Calculated properties

crystal, symmetry, case, method, remark, result
Ca2Pd2Ge, "C2/c, #15", "(100) surface, 9.4 Å slab", MACE-MPA-0 (machine-learned potential), -, surface energy 0.79 J/m2
SrScHfPt2, "I-4m2, #119", -, HSE06, -, density of states within about 0.2 eV of the Fermi level 0.752 states/eV per atom
NbMo5Pt2, P-4m2, "neutral Pt vacancy, 32-atom cell, from the pure elements", PBEsol, -, formation energy 3.72 eV
Mg2Mo3O8, "P63mc, #186", "point defect In_Mo, substituted fraction x = 1/6", r²SCAN, doubtful: the reference from which the result counts may be unsound, substitution energy 2.61 eV
Sc2Ir3Rh3B4, "P2/m, #10", "point defect Ru_Ir (site 1 of 2), substituted fraction x = 1/6", r²SCAN, -, lattice constant a 5.482 Å; lattice constant b 2.910 Å; lattice constant c 9.529 Å; mean distance from the doped site to its 4 nearest neighbours 2.132 Å; change in volume per atom -0.344 %
TaNb2Si6, "C222, #21", -, MS-B86bl, -, density of states within about 0.2 eV of the Fermi level 0.362 states/eV per atom
SnGe3, "R-3m, #166", "neutral point defect Ge_Sn, 32-atom supercell, Ge-rich conditions", PET-MAD-S 1.6 (machine-learned potential), -, formation energy 0.13 eV
YNi4ZnSn2, "R-3m, #166", "(11-20) surface, 4.2 Å slab", r²SCAN, -, mean distance to the nearest neighbour 2.486 Å; distance between the film's outermost nuclei 2.673 Å; shortest distance between two atoms 2.354 Å